DFT results

Compound; Symmetry; Functional; Remark; Alloy formation enthalpy from the I-42d parent compounds CuInTe2 and CuTlTe2 [meV/atom]
Cu4Tl3InTe8; C2; SOGGA; doubtful: it includes the strain energy of another functional's geometry; 0.588